Computed values

| crystal | method | a_exc (Wannier-Mott) [Å] | Wannier-Mott exciton binding energy [eV] |
|---|---|---|---|
| alpha-sodium antimony disulfide | the Wannier-Mott model (on r2SCAN's masses and permittivity) | 16.4 | 0.069 |